Computed values

CaGeN2 in Pna21 by PBEsol → m*_e along the lightest axis 0.29 mₑ, maximum directional electron effective mass 0.39 mₑ, conduction-band density of states effective mass 0.32 mₑ, vertical energy gap from the conduction band edge to the next band up 1.11 eV, closest approach in energy of the next band to the lowest conduction band in the vicinity of the CBM 0.92 eV, smallest principal effective mass of holes 1.90 mₑ
monoclinic Ca3MgSi2 in P2_1/m by r2SCAN → m*_e along the lightest axis 0.11 mₑ, maximum directional electron effective mass 0.98 mₑ, conduction-band density of states effective mass 0.37 mₑ, vertical energy gap from the conduction band edge to the next band up 1.13 eV, closest approach in energy of the next band to the lowest conduction band in the vicinity of the CBM 0.90 eV, smallest principal effective mass of holes 0.21 mₑ
trigonal KLiIn2Sb2 in P3m1 by r2SCAN → m*_e along the lightest axis 0.06 mₑ, maximum directional electron effective mass 0.10 mₑ, conduction-band density of states effective mass 0.07 mₑ, vertical energy gap from the conduction band edge to the next band up 0.86 eV, closest approach in energy of the next band to the lowest conduction band in the vicinity of the CBM 0.73 eV, smallest principal effective mass of holes 0.12 mₑ
trigonal LuMgAlC2 in P3m1 by r2SCAN → m*_e along the lightest axis 0.25 mₑ, maximum directional electron effective mass 6.51 mₑ, conduction-band density of states effective mass 2.33 mₑ, vertical energy gap from the conduction band edge to the next band up 3.74 eV, closest approach in energy of the next band to the lowest conduction band in the vicinity of the CBM 2.02 eV, smallest principal effective mass of holes 0.23 mₑ
monoclinic Hg2GeSe2S2 in P2_1 by r2SCAN → m*_e along the lightest axis 0.15 mₑ, maximum directional electron effective mass 0.16 mₑ, conduction-band density of states effective mass 0.15 mₑ, vertical energy gap from the conduction band edge to the next band up 1.39 eV, closest approach in energy of the next band to the lowest conduction band in the vicinity of the CBM 1.27 eV, smallest principal effective mass of holes 0.62 mₑ
tetragonal Ba2OTe in P4/nmm by r2SCAN+rVV10 → m*_e along the lightest axis 0.30 mₑ, maximum directional electron effective mass 1.00 mₑ, conduction-band density of states effective mass 0.44 mₑ, vertical energy gap from the conduction band edge to the next band up 0.82 eV, closest approach in energy of the next band to the lowest conduction band in the vicinity of the CBM 0.67 eV, abs(E_c↑ − E_c↓) 0.00 eV
monoclinic Tl2YSbS4 in P2/m by PBE → m*_e along the lightest axis 0.19 mₑ, maximum directional electron effective mass 0.85 mₑ, conduction-band density of states effective mass 0.31 mₑ, vertical energy gap from the conduction band edge to the next band up 0.51 eV, closest approach in energy of the next band to the lowest conduction band in the vicinity of the CBM 0.43 eV, smallest principal effective mass of holes 0.30 mₑ
NbOI2 in C2 by r2SCAN+rVV10 → m*_e along the lightest axis 0.47 mₑ, maximum directional electron effective mass 11.64 mₑ, conduction-band density of states effective mass 2.07 mₑ, vertical energy gap from the conduction band edge to the next band up 0.53 eV, closest approach in energy of the next band to the lowest conduction band in the vicinity of the CBM 0.24 eV, smallest principal effective mass of holes 1.16 mₑ
Sr3Mg2Cu2P4 in P-3m1 by PBE → m*_e along the lightest axis 0.64 mₑ, maximum directional electron effective mass 0.80 mₑ, conduction-band density of states effective mass 1.40 mₑ, vertical energy gap from the conduction band edge to the next band up 0.16 eV, closest approach in energy of the next band to the lowest conduction band in the vicinity of the CBM 0.05 eV, smallest principal effective mass of holes 0.23 mₑ
trigonal Mg5Sb2Te2 in P-3m1 by r2SCAN → m*_e along the lightest axis 0.23 mₑ, maximum directional electron effective mass 0.35 mₑ, conduction-band density of states effective mass 0.47 mₑ, vertical energy gap from the conduction band edge to the next band up 2.00 eV, closest approach in energy of the next band to the lowest conduction band in the vicinity of the CBM 1.71 eV, smallest principal effective mass of holes 0.20 mₑ
TlSbS2 in P21/m by PBE → m*_e along the lightest axis 0.17 mₑ, maximum directional electron effective mass 0.75 mₑ, conduction-band density of states effective mass 0.52 mₑ, vertical energy gap from the conduction band edge to the next band up 0.75 eV, closest approach in energy of the next band to the lowest conduction band in the vicinity of the CBM 0.38 eV, smallest principal effective mass of holes 0.58 mₑ
trigonal Li2SiN2 in P-3m1 by a calculation of effective masses (r2SCAN on HSE06's structure, without spin-orbit coupling) → m*_e along the lightest axis 0.27 mₑ, maximum directional electron effective mass 0.97 mₑ, conduction-band density of states effective mass 0.61 mₑ, vertical energy gap from the conduction band edge to the next band up 3.76 eV, closest approach in energy of the next band to the lowest conduction band in the vicinity of the CBM 3.65 eV, direction-averaged hole mass 0.91 mₑ
trigonal SmBiO2S in P3m1 by r2SCAN → m*_e along the lightest axis 0.55 mₑ, maximum directional electron effective mass 0.69 mₑ, conduction-band density of states effective mass 1.87 mₑ, vertical energy gap from the conduction band edge to the next band up 1.89 eV, closest approach in energy of the next band to the lowest conduction band in the vicinity of the CBM 1.60 eV, smallest principal effective mass of holes 0.40 mₑ
tetragonal Ba4Hf3PoO12 in I4/m by r2SCAN → m*_e along the lightest axis 0.38 mₑ, conduction-band density of states effective mass 1.42 mₑ, vertical energy gap from the conduction band edge to the next band up 0.50 eV, closest approach in energy of the next band to the lowest conduction band in the vicinity of the CBM 0.43 eV, abs(E_c↑ − E_c↓) 0.00 eV, smallest principal effective mass of holes 0.47 mₑ
trigonal CuScTe2 in P3m1 by a calculation of effective masses (r2SCAN on HSE06's structure, without spin-orbit coupling) → m*_e along the lightest axis 0.66 mₑ, maximum directional electron effective mass 0.91 mₑ, conduction-band density of states effective mass 2.08 mₑ, vertical energy gap from the conduction band edge to the next band up 1.17 eV, closest approach in energy of the next band to the lowest conduction band in the vicinity of the CBM 1.02 eV, direction-averaged hole mass 0.40 mₑ
MgCd2As2 in P-3m1 by r2SCAN → m*_e along the lightest axis 0.16 mₑ, maximum directional electron effective mass 0.18 mₑ, conduction-band density of states effective mass 0.41 mₑ, vertical energy gap from the conduction band edge to the next band up 1.14 eV, closest approach in energy of the next band to the lowest conduction band in the vicinity of the CBM 1.06 eV, smallest principal effective mass of holes 0.38 mₑ
NaPSe2 in Pm by r2SCAN → m*_e along the lightest axis 0.10 mₑ, maximum directional electron effective mass 0.83 mₑ, conduction-band density of states effective mass 0.20 mₑ, vertical energy gap from the conduction band edge to the next band up 2.27 eV, closest approach in energy of the next band to the lowest conduction band in the vicinity of the CBM 2.17 eV, smallest principal effective mass of holes 0.16 mₑ
monoclinic NaSbS2 in Pm by r2SCAN → m*_e along the lightest axis 0.10 mₑ, maximum directional electron effective mass 1.15 mₑ, conduction-band density of states effective mass 0.35 mₑ, vertical energy gap from the conduction band edge to the next band up 1.36 eV, closest approach in energy of the next band to the lowest conduction band in the vicinity of the CBM 1.05 eV, smallest principal effective mass of holes 0.12 mₑ
tetragonal ThOS in P4/nmm by r2SCAN → m*_e along the lightest axis 0.42 mₑ, maximum directional electron effective mass 1.00 mₑ, conduction-band density of states effective mass 0.55 mₑ, vertical energy gap from the conduction band edge to the next band up 1.36 eV, closest approach in energy of the next band to the lowest conduction band in the vicinity of the CBM 1.25 eV, smallest principal effective mass of holes 0.81 mₑ
rhombohedral PbGe3Te4 in R3m by r2SCAN → m*_e along the lightest axis 0.19 mₑ, maximum directional electron effective mass 0.33 mₑ, conduction-band density of states effective mass 0.41 mₑ, vertical energy gap from the conduction band edge to the next band up 0.00 eV, closest approach in energy of the next band to the lowest conduction band in the vicinity of the CBM 0.00 eV, smallest principal effective mass of holes 0.28 mₑ
triclinic PbInIBr2 in P-1 by r2SCAN → m*_e along the lightest axis 0.57 mₑ, maximum directional electron effective mass 1.52 mₑ, conduction-band density of states effective mass 2.36 mₑ, vertical energy gap from the conduction band edge to the next band up 0.42 eV, closest approach in energy of the next band to the lowest conduction band in the vicinity of the CBM 0.06 eV, smallest principal effective mass of holes 0.56 mₑ
tetragonal Tl2PtTiS4 in I4/mcm by PBE → m*_e along the lightest axis 0.132 mₑ, maximum directional electron effective mass 1.323 mₑ, conduction-band density of states effective mass 0.864 mₑ, vertical energy gap from the conduction band edge to the next band up 0.61 eV, smallest principal effective mass of holes 0.365 mₑ, hole effective mass in the heaviest direction 1.468 mₑ
cubic CsSnBr3 in Pm-3m by r2SCAN+rVV10 → m*_e along the lightest axis 0.26 mₑ, maximum directional electron effective mass 0.26 mₑ, average effective mass of the heavier carrier 0.26 mₑ
trigonal SrZn2P2 in P-3m1 by r2SCAN+rVV10 → m*_e along the lightest axis 0.25 mₑ, maximum directional electron effective mass 1.51 mₑ, conduction-band density of states effective mass 1.25 mₑ, vertical energy gap from the conduction band edge to the next band up 2.23 eV, closest approach in energy of the next band to the lowest conduction band in the vicinity of the CBM 1.68 eV, abs(E_c↑ − E_c↓) 0.00 eV
monoclinic CuGa2Si2As5 in C2 by r2SCAN → m*_e along the lightest axis 0.14 mₑ, maximum directional electron effective mass 0.27 mₑ, conduction-band density of states effective mass 0.72 mₑ, vertical energy gap from the conduction band edge to the next band up 1.21 eV, closest approach in energy of the next band to the lowest conduction band in the vicinity of the CBM 0.42 eV, abs(E_c↑ − E_c↓) 0.00 eV